First-principles data

Calculations on an O atom (neighbours Ga at 1.83 Å (which has 3 O), Ga at 1.85 Å (4 O), Ga at 1.85 Å (4 O); 3.69 Å from the defect) at an O vacancy holding one H (charge 0; as H on metal; the missing O was bonded to 3 Ga; nearest metals Ga at 1.7 Å, Ga at 1.8 Å, Ga at 2.4 Å, Ga at 3.0 Å and Ga at 3.2 Å) in amorphous form of Ga2O3 with HSE06 on r2SCAN geometries (remark: not checked against measurements; a learned potential made the glass; this form is never the stable one in HSE06) yield an A_iso(¹⁷O) of -50.0 MHz, a smallest-magnitude ¹⁷O A-tensor principal component of -34.6 MHz, an intermediate-magnitude principal value of the ¹⁷O hyperfine tensor of -34.7 MHz and a largest-magnitude principal value of the ¹⁷O hyperfine tensor of -80.9 MHz. With RPBE//r2SCAN+rVV10, we obtain for the reaction triazole → C2H2N3* + H* (by N-H scission; triazole = 1,2,4-triazole) on bare Cu(111) (0.88 nm² cell) (remark: not checked against measurements) a reaction energy from the separated reactants to the adsorbed products of 0.11 eV.